Within r2SCAN with HSE06 band edges, Sr substituting for Ga (SrGa) in luzonite-type Ga<sub>3</sub>AlAs<sub>4</sub> (an ordered alloy, in the growth that favours it most, with chemical potentials relative to the elements of -2.57 eV for Sr and -0.8 eV for Ga) (remark: not converged with the cell's size; not checked against measurements) is found to have an E<sub>form</sub> at the VBM (q = 0) of 3.01 eV, an E<sub>form</sub> at the VBM (q = -1) of 3.53 eV and an E<sub>form</sub> (E<sub>F</sub> at midgap) of 2.69 eV. Within RPBE on rescaled r2SCAN geometries, a free-standing 0.33 nm thick (101) film of Pt2Si in I4/mmm (3 atomic layers, both faces Pt-terminated and cut 0.82 Å above the next Si layer, 300 K, current along [1-1-1]) (remark: not checked against measurements) is found to have a width-normalized ballistic conductance of 3.80 G₀/nm, an area-specific ballistic conductance G<sub>bal</sub>/A of 0.885 ×10¹⁵ S/m², a conductance per unit cross section relative to bulk in the ballistic limit of 1.13 and a conductivity ratio σ/σ<sub>bulk</sub> assuming equal, constant relaxation times of 0.807.